Simulation summary

Crystal, Symmetry, System, Functional, Remark, Result
spinel MgV2O4, Fd-3m, "calcium atom occupying a vanadium lattice site, 12.5% Ca doping", r²SCAN, not the ground state, electron spin polarization in an energy window around E_F 99.94 %; total spin magnetic moment of the cell 13 μ_B; highest spin moment of any atom 1.569 μ_B
Ba3 Hf2 O9 V1, P-3m1, "neutral vanadium interstitial, 30 atoms/cell", LDA, -, electron spin polarization in an energy window around E_F 72.56 %; total spin magnetic moment of the cell 6.32 μ_B; highest spin moment of any atom 2.469 μ_B
F6 Na1 Rh1, Fm-3m, -, v2-sregTM, -, electron spin polarization in an energy window around E_F -98.82 %; highest spin moment of any atom 1.166 μ_B
Ga1 Sc1 Y1, P4/nmm, "samarium atom occupying an yttrium lattice site, 1 of 8 replaced", HSE06, -, electron spin polarization in an energy window around E_F 43.79 %; highest spin moment of any atom 5.354 μ_B
Hf3TaMn4, P4/mmm, "Nb substituting for Ta, 1 in 4", PBEsol, -, electron spin polarization in an energy window around E_F -24.43 %
Co2 Nb1 V1, P4/mmm, "nickel atom occupying a cobalt lattice site, 1 of 16 replaced", PBEsol, "doubtful: the cells may be in different spin or electronic states, so their differences needn't come from the stated change", electron spin polarization in an energy window around E_F 5.08 %; total spin magnetic moment of the cell 1.982 μ_B; highest spin moment of any atom 0.575 μ_B
Mn1 Pt3 Sb8, R-3, "(0001) surface plane, 3.7 Å thick film", PBEsol, not the ground state, electron spin polarization in an energy window around E_F -9.35 %; highest spin moment of any atom 3.318 μ_B
Ag2 Ir2 Ni5 Pt7, I-42m, -, HSE03, -, electron spin polarization in an energy window around E_F -32.33 %
Au3 Mg2 Ti1, P4/mmm, "(110) surface plane, 8.9 Å thick film", r²SCAN, doubtful, electron spin polarization in an energy window around E_F 13.11 %
Mn1 Ni1 S4, C2/m, "two-dimensional structure, 1L", rVV10, doubtful, electron spin polarization in an energy window around E_F -33.09 %
Co1 Eu1 Ge3, I4mm, "(100) surface plane, 4.2 Å thick film", PBEsol, doubtful, electron spin polarization in an energy window around E_F 28.45 %
tetragonal Heusler FeRh2Sn, -, "neutral iron vacancy, 32 atoms/cell", r²SCAN, -, electron spin polarization in an energy window around E_F -25.82 %; total spin magnetic moment of the cell 28.77 μ_B; highest spin moment of any atom 3.441 μ_B
MnAu2Zn, -, "(110) film, about 9 Å thick, with Ag for the outermost Au", HSE06, doubtful, electron spin polarization in an energy window around E_F -5.51 %
Cu6 Ni5 Rh1, P2/m, "(001) surface plane, 18.4 Å thick film", HSE06, "doubtful: the cells may be in different spin or electronic states, so their differences needn't come from the stated change", electron spin polarization in an energy window around E_F 27.73 %; highest spin moment of any atom 1.008 μ_B
Sc3Co2Pd, P4/mmm, "(110) surface, 6.7 Å film", r2SCAN+rVV10, -, electron spin polarization in an energy window around E_F -5.42 %; highest spin moment of any atom 1.438 μ_B
Mn2 Ni9 Pt1, P-3m1, "(0001) surface plane, 18.4 Å thick film", r²SCAN, doubtful, electron spin polarization in an energy window around E_F -59.10 %
Co2 Se3 Ti1, P21/m, "two-dimensional structure, 1L", r²SCAN, -, electron spin polarization in an energy window around E_F -73.73 %; highest spin moment of any atom 1.891 μ_B
Ca1 O4 Ti2, Cmcm, "vanadium atom occupying a titanium lattice site, 1 of 12 replaced", r²SCAN, -, electron spin polarization in an energy window around E_F -21.82 %; total spin magnetic moment of the cell 1.012 μ_B; highest spin moment of any atom 2.015 μ_B
NiAl2O4, Fd-3m, -, PBEsol, -, electron spin polarization in an energy window around E_F -99.96 %; polycrystalline shear modulus in the Voigt-Reuss-Hill approximation 53.23 GPa; Young's modulus (Voigt–Reuss–Hill average) 147.0 GPa; C11 234.0 GPa; C12 190.2 GPa; C44 94.98 GPa
Co1 Mn2 Si1, I4/mmm, -, r²SCAN, -, electron spin polarization in an energy window around E_F -0.21 %; highest spin moment of any atom 2.933 μ_B
Fe4 H4 Ti1 Zr3, Fmm2, -, r2SCAN+rVV10, doubtful, electron spin polarization in an energy window around E_F 10.83 %; highest spin moment of any atom 1.673 μ_B
Sr3LaFe4O12, Im-3m, "neutral La-on-Sr antisite, 40-atom cell", HSE06, doubtful, electron spin polarization in an energy window around E_F 99.98 %
Co2Cu2Al, R-3m, "Pb substituting for Al, 1 in 7", vdW-DF2, -, electron spin polarization in an energy window around E_F -35.91 %; highest spin moment of any atom 1.104 μ_B
brownmillerite Ca2MnAlO5, -, "chlorine atom occupying an oxygen lattice site (next to 2 Al), 1 of 20 replaced", r²SCAN, doubtful: two programs disagree under PBEsol, electron spin polarization in an energy window around E_F 99.98 %
Co1 Fe2 N1 Sn1, P4/mmm, "neutral nitrogen-on-tin antisite defect, 30 atoms/cell", PBEsol, -, electron spin polarization in an energy window around E_F -17.88 %; total spin magnetic moment of the cell 18.83 μ_B; highest spin moment of any atom 1.447 μ_B
Co1 Fe2 Mn1, Pmm2, "(110) surface plane, 10.2 Å thick film", PBEsol, doubtful, electron spin polarization in an energy window around E_F 13.14 %
Co1 Mg15, P-6m2, "zinc atom occupying a magnesium lattice site (site 5 of 5), 1 of 45 replaced", r2SCAN+rVV10, -, electron spin polarization in an energy window around E_F -9.22 %; highest spin moment of any atom 1.956 μ_B
Fe3 Mn2 Ni5, P2/m, -, r²SCAN, -, electron spin polarization in an energy window around E_F -36.41 %; highest spin moment of any atom 3.426 μ_B
Cu1 Fe1 Pd3, Cmcm, "(110) surface plane, 7.6 Å thick film", r²SCAN, doubtful, electron spin polarization in an energy window around E_F -38.21 %
Ru1 Si1 U1, Pnma, "lutetium atom occupying a uranium lattice site, 1 of 8 replaced", HSE06, -, electron spin polarization in an energy window around E_F 2.31 %; total spin magnetic moment of the cell 13.05 μ_B; highest spin moment of any atom 1.858 μ_B
Cr1 Ir1, P4/mmm, "(110) surface plane, 13.1 Å thick film", PBEsol, doubtful, electron spin polarization in an energy window around E_F 9.34 %; highest spin moment of any atom 2.064 μ_B
Cu3 Nb2 O8, P-1, "barium atom occupying a niobium lattice site, 1 of 4 replaced", PBEsol, not the ground state, electron spin polarization in an energy window around E_F -16.14 %; highest spin moment of any atom 0.515 μ_B